Compound, Symmetry, System, Method, Remark, Result
InCu3O2, "R-3m, no. 166", -, DFT (PBEsol), -, density of states within about 0.4 eV of the Fermi energy 0.083 states/eV per atom
MnP-type nickel monosilicide, "Pnma, no. 62", -, DFT (PBE), -, density of states within about 0.4 eV of the Fermi energy 0.288 states/eV per atom
ordered ZrSi1.25Ge0.75, "Cm, no. 8", -, DFT (PBE), -, density of states within about 0.4 eV of the Fermi energy 0.259 states/eV per atom
La7RuPdTe2, "Cm, no. 8", "chlorine incorporated on the tellurium sublattice (7-fold site), dopant: Cl, 16.7%", DFT (PBE), -, density of states within about 0.4 eV of the Fermi energy 1.006 states/eV per atom
ThRhGa, "P-62m, no. 189", "zirconium incorporated on the thorium sublattice, dopant: Zr, 11.1%", DFT (PBEsol), -, density of states within about 0.4 eV of the Fermi energy 0.653 states/eV per atom
CuCo2BiO4, "P-1, no. 2", "palladium incorporated on the copper sublattice, 1 out of 4", DFT (PBE), doubtful, density of states within about 0.4 eV of the Fermi energy 0.326 states/eV per atom
HfZrCN, "R3m, no. 160", "lead incorporated on the hafnium sublattice, 1 out of 7", DFT (PBEsol), -, density of states within about 0.4 eV of the Fermi energy 0.250 states/eV per atom
rock-salt AgF, Fm-3m, -, PBE+rVV10L, doubtful, density of states within about 0.4 eV of the Fermi energy 0.171 states/eV per atom
KMo2AgC2, "P-6m2, no. 187", -, DFT-LDA, "doubtful: the average over energy may be far from the value at the Fermi level itself, and can even change the other way", density of states within about 0.4 eV of the Fermi energy 0.656 states/eV per atom
NiCo2Ge2, "P3m1, no. 156", -, optB88-vdW, -, density of states within about 0.4 eV of the Fermi energy 0.869 states/eV per atom
TiN (titanium(III) nitride), "I4/mmm, no. 139", "tin incorporated on the titanium sublattice, +2.25% (001) epitaxial strain, dopant fraction 1/16", DFT (PBE), -, density of states within about 0.4 eV of the Fermi energy 0.407 states/eV per atom
ZrTa5C6, P-3m1, -, r2SCAN meta-GGA, -, density of states within about 0.4 eV of the Fermi energy 0.293 states/eV per atom
ordered Sr0.5Ca0.5Mg2, "P63mc, no. 186", -, DFT (PBEsol), -, density of states within about 0.4 eV of the Fermi energy 0.705 states/eV per atom; CaMg2–SrMg2 mixing energy (P63/mmc endmembers as reference) 2.015 meV/atom
PdTeSe, P3m1, -, WC, -, density of states within about 0.4 eV of the Fermi energy 0.436 states/eV per atom
NaGa4, "I4/mmm, no. 139", "cadmium incorporated on the sodium sublattice, 1 out of 5", DFT (PBEsol), -, density of states within about 0.4 eV of the Fermi energy 0.265 states/eV per atom
WSiC2, R3m, -, DFT (PBE), -, density of states within about 0.4 eV of the Fermi energy 0.414 states/eV per atom